## BaSn₂S₃ [I4/mmm]
DFT-LDA results
min. optical phonon freq. at Γ (imag. as negative): -71.53 cm-1

## Mn₃Pt [Pm3̄m], +3% biaxial strain in the (110) plane, other dimensions held
DFT (PBEsol) results
remark: doubtful
min. optical phonon freq. at Γ (imag. as negative): 129.8 cm-1